Computed values

With r²SCAN+rVV10, we obtain for one Ca atom on substrate-free graphene with a V_6 hole (one C6 ring removed) and one H attached to each of its 6 rim atoms (transition-state structure for through-plane migration across the sheet) a sheet distortion energy (E_dist) of 2.36 eV. With r²SCAN+rVV10, we obtain for polar orthorhombic (Pca21) ZrO2 with Er on 18.8% of the cation sites and compensating vacancies on 4.69% of the O sites (stress-free, one quasi-random Zr26Er6O61 cell, single domain, axis 1 the long one and 3 along the polarization as counted from fluorite) (remark: not checked against measurements; the polar phase is strongly distorted; a more distorted form of the stress-free polar phase is lower) an elastic stiffness coefficient c11 (Voigt notation) of 304 GPa, an elastic stiffness coefficient c22 (Voigt notation) of 382 GPa, an elastic stiffness coefficient c33 (Voigt notation) of 386 GPa, an elastic stiffness coefficient c23 (Voigt notation) of 132 GPa, an elastic stiffness coefficient c13 (Voigt notation) of 102 GPa and an elastic stiffness coefficient c12 (Voigt notation) of 125 GPa. Calculations on an N atom (in ClH7HfN3Si; bonded to H, Si and Hf) of the adsorbed product of the step Hf-N-H* + SiH2Cl2 → Hf-N-SiH2Cl* + HCl (earlier: HfCl4 binds at N-H and loses Cl as HCl, then NH3 replaces the grafted group's Cl with NH2, releasing HCl (three times)) on β-Si3N4(0001) with 6.0 NH2 and 6.0 NH per nm² (coverage 0.67 per nm²) with PBEsol ΔSCF on r²SCAN+rVV10 geometries (remark: its lab check passed, but had no case like this; the product may have lower forms) yield a binding energy E_b of the nitrogen 1s level with respect to the vacuum level of the surface without adsorbates (calibrated to one measured line) of 400.08 eV and a N 1s CLS relative to the substrate component of -0.47 eV. With r²SCAN+rVV10, we obtain for antipolar orthorhombic (Pbca) ZrO2 with Ga on 6.25% of the cation sites and F on 3.12% of the anion sites (stress-free, one quasi-random Zr30Ga2O62F2 cell) (remark: not checked against measurements) an energy difference from the polar Pca2_1 phase, E − E(Pca2_1) of 1.6 meV per formula unit. With r²SCAN, we obtain for an In atom (with a share of the trapped electrons; neighbours O at 2.10, 2.17, 2.24, 2.37 and 2.49 Å; nearest metal In at 3.07 Å; 1.82 Å from the defect) at an O vacancy holding one H (charge -1; as H on metal; the missing O was bonded to 2 In and 1 Zn; nearest metals In at 1.6 Å, In at 1.8 Å, Zn at 2.3 Å, In at 3.2 Å and In at 3.3 Å) in amorphous In-Zn-O with In:Zn = 1:1 (remark: such values missed their lab check, which had only other elements; a learned potential made the glass; the structure isn't a minimum in HSE06; it may ionize in a larger cell; metals trap two of the electrons, and in HSE06 such forms are almost never as stable as charge +1) a nuclear quadrupole interaction constant C_Q(¹¹⁵In) of -239 MHz and an EFG tensor asymmetry of 0.77. Calculations on a Ru_{Ga} center in 3C-gallium(III) phosphide with r²SCAN yield a net atomic charge of Ru from Bader analysis, defect charge state +1 of 0.23 e, a net atomic charge of Ru from Bader analysis, defect charge state 0 of 0.19 e, a net atomic charge of Ru from Bader analysis, defect charge state -1 of 0.09 e and a net atomic charge of Ru from Bader analysis, defect charge state -2 of 0.00 e. Calculations on a vacancy of Ga in zinc-blende GaAs (space group F-43m) (charge -1, spin 1, about C3v symmetry, nucleus: Ga with 4 As at 2.43 to 2.48 Å, 4.58 Å from the atom with the most spin, mean of 3 alike) with HSE06 (remark: probably depends on the cell's size; the isotropic part lacks core polarization) yield a smallest-magnitude principal value of the ⁶⁹Ga hyperfine tensor of 3.36 MHz, an intermediate-magnitude principal value of the ⁶⁹Ga hyperfine tensor of 3.56 MHz and a gallium-69 hyperfine parameter along the principal axis of strongest coupling of 7.37 MHz. With r²SCAN+rVV10, we obtain for an inhibitor layer of aniline (bound by aniline + OH* → C6H6N* + H2O) on hydroxylated ZrO2(-111) in the monoclinic phase, with 4.5 bridging OH/nm² (lateral cell area: 1.33 nm²) (remark: this method missed its lab check on layers' densities and losses) a maximum coverage before sites run out or added molecules gain over 0.5 eV less than the first of 2.3 molecules per nm².